Computed values

Q: What does PET-MAD-S 1.6 (machine-learned potential) give for the (110) surface of ZrAuIn in F-43m (11.3 Å film)?
A: The γ_surf is 1.60 J m⁻².

Q: What does BEEF-vdW give for a CrFe₃Ir₄(100) slab in No. 139 (9.3 Å film) (remark: doubtful: it includes the strain energy of another functional's geometry)?
A: The γ_surf is 2.59 J m⁻².

Q: What does vdW-DF-C09 give for the (0001) surface of Rh7Ni2 in P-31m (12.8 Å film) (remark: doubtful: it includes the strain energy of another functional's geometry)?
A: The γ_surf is 2.62 J m⁻².

Q: What does LDA give for a Ba₂AgO₄(001) slab in No. 139 (6.4 Å film) (remark: doubtful: it includes the strain energy of another functional's geometry)?
A: The γ_surf is 0.71 J m⁻².

Q: What does LDA+U give for the (11-20) surface of Mg2Zn3S3Te2 in R3m (8.2 Å film) (remark: doubtful: it includes the strain energy of another functional's geometry)?
A: The γ_surf is 0.45 J m⁻².

Task: estimate the PBEsol result for a Cu₂ZnBr₄(101) slab in No. 121 (14.9 Å film).
Answer: γ_surf 0.11 J m⁻²

Task: estimate the r2SCAN result for the (110) surface of Ta2WMo in P4/mmm (4.5 Å film).
Answer: γ_surf 3.00 J m⁻²

Task: estimate the HSE06 result for a La₂PtAl(112̄0) slab in No. 160 (13.6 Å film) (remark: doubtful: it includes the strain energy of another functional's geometry).
Answer: γ_surf 1.07 J m⁻²

Q: What does r2SCAN give for a Ti₃Pd₃Ge₂Si(101̄0) slab in No. 189 (5.7 Å film)?
A: The γ_surf is 2.07 J m⁻².

Task: estimate the TM result for a SnGeO₄(100) slab in No. 109 (9.8 Å film) (remark: doubtful: it includes the strain energy of another functional's geometry).
Answer: γ_surf 1.21 J m⁻²

Q: What does PBEsol give for a Hg₃S₂Te(010) slab in No. 9 (19.4 Å film)?
A: The γ_surf is 0.20 J m⁻².

Q: What does HSE06 give for a VPdAu(110) slab in No. 107 (5.8 Å film) (remark: doubtful: it includes the strain energy of another functional's geometry)?
A: The γ_surf is 1.49 J m⁻².

Q: What does r2SCAN give for an α-Po(311) slab (11.9 Å film)?
A: The γ_surf is 0.25 J m⁻².

Task: estimate the r2SCAN+D3(BJ)-ATM result for a Ti₂Se₃(101̄1) slab in No. 167 (10.3 Å film).
Answer: γ_surf 0.98 J m⁻²

Task: estimate the OFR2 result for the (110) surface of TiIr8 in I4/mmm (23.0 Å film) (remark: doubtful: it includes the strain energy of another functional's geometry).
Answer: γ_surf 2.97 J m⁻²

Q: What does PET-OMat-S+D3(BJ) (machine-learned potential) give for a KAuBr₃(100) slab in No. 12 (21.5 Å film)?
A: The γ_surf is 0.24 J m⁻².

Task: estimate the r2SCAN result for the (11-20) surface of TaNbC2 in R3m (7.7 Å film).
Answer: γ_surf 3.53 J m⁻²

Q: What does PBEsol give for an Ir₂Rh(110) slab in No. 139 (9.5 Å film)?
A: The γ_surf is 3.17 J m⁻².

Task: estimate the mBEEF result for a BaPtNiAl₅(100) slab in No. 44 (10.3 Å film) (remark: doubtful: it includes the strain energy of another functional's geometry).
Answer: γ_surf 1.28 J m⁻²

Q: What does HSE06 give for a CaAg₂Ga(101̄0) slab in No. 166 (3.9 Å film) (remark: doubtful: it includes the strain energy of another functional's geometry)?
A: The γ_surf is 0.81 J m⁻².

Task: estimate the r2SCAN result for a PdNi₃(110) slab in No. 123 (5.5 Å film) (remark: doubtful: it includes the strain energy of another functional's geometry).
Answer: γ_surf 2.10 J m⁻²

Q: What does r2SCAN give for a CoCu₄Al₅(100) slab in No. 12 (10.0 Å film)?
A: The γ_surf is 1.80 J m⁻².

Q: What does WC give for a Rh₂CuAl(110) slab in No. 225 (10.4 Å film) (remark: doubtful: it includes the strain energy of another functional's geometry)?
A: The γ_surf is 2.10 J m⁻².

Q: What does PBEsol give for a CaIrSn(101̄0) slab in No. 189 (12.4 Å film)?
A: The γ_surf is 1.20 J m⁻².

Task: estimate the r2SCAN result for a Pt₅Ni₇(001) slab in No. 12 (5.5 Å film).
Answer: γ_surf 2.41 J m⁻²

Task: estimate the r2SCAN result for a Nb₄GaGe(101) slab in No. 124 (8.0 Å film).
Answer: γ_surf 2.24 J m⁻²

Q: What does r2SCAN give for the (100) surface of SrHfPt in P4/nmm (7.0 Å film)?
A: The γ_surf is 1.20 J m⁻².

Task: estimate the HISS result for a ZrNi₅B₂(010) slab in No. 71 (15.2 Å film) (remark: doubtful: it includes the strain energy of another functional's geometry).
Answer: γ_surf 2.44 J m⁻²

Task: estimate the AM05 result for a Mg₅Bi(101̄0) slab in No. 189 (14.4 Å film) (remark: doubtful: it includes the strain energy of another functional's geometry).
Answer: γ_surf 0.82 J m⁻²

Task: estimate the r2SCAN result for a RbCdIrCl₆(112̄0) slab in No. 149 (9.8 Å film).
Answer: γ_surf 0.39 J m⁻²

Q: What does HSE06 give for a Co₂NiCu₃(112̄0) slab in No. 156 (4.9 Å film) (remark: doubtful: it includes the strain energy of another functional's geometry)?
A: The γ_surf is 1.59 J m⁻².

Q: What does r2SCAN give for an Ag₂V₃S₆Te(101̄0) slab in No. 189 (9.4 Å film)?
A: The γ_surf is 1.00 J m⁻².